First-principles data

When Ni$_2$RhAl$_3$ in P4/mmm (on the lattice of Ir2RhAl3) is calculated with DFT-PBE, the DOS within ~0.2 eV of E$_F$ is 0.438 states/eV per atom, the ħω_p (directional average) is 5.464 eV, the Drude ħω_p (ab-plane component) is 5.486 eV, the c-axis Drude plasma frequency is 5.421 eV, the orientation-averaged ρλ product is 10.49 10⁻¹⁶ Ω m² and the in-plane ρλ product is 10.50 10⁻¹⁶ Ω m².

When a freestanding sheet of NiIBr is calculated with DFT-PBE, the largest atomic spin magnetic moment is 1.339 μB.

When PtMn3 in Pm-3m (on the lattice of PtNi3) is calculated with MACE-MPA-0 (machine-learned potential), the polycrystalline shear modulus in the Voigt-Reuss-Hill approximation is 116.1 GPa, the aggregate Young's modulus Y (VRH) is 283.2 GPa, the elastic modulus C$_{11}$ is 260.4 GPa, the elastic modulus C$_{12}$ is 122.1 GPa, the elastic modulus C$_{44}$ is 164.2 GPa and the VRH Poisson's ratio is 0.219.

When Cu in Fm-3m is calculated with DFT-PBE, the DOS within ~0.2 eV of E$_F$ is 0.305 states/eV per atom and the relative total energy (P63/mmc phase taken as zero) is -4.05 meV/atom.

When CaMgW$_2$Se$_8$ in I-4 is calculated with PET-OMAD-S (machine-learned potential), the atomic volume is 25.7 A^3/atom.

When rock-salt YP is calculated with DFT (LDA) (remark: without LO-TO splitting), the ω$_{max}$(Γ) is 267 cm^-1.

When Ga$_3$PAs$_2$ in P3m1 is calculated with DFT-PBE, the ΔE$_f$ is -0.36 eV atom⁻¹.

We ran DFT-PBE on α-Mg$_3$Bi$_2$ and found that its atomic volume is 28.7 A^3/atom.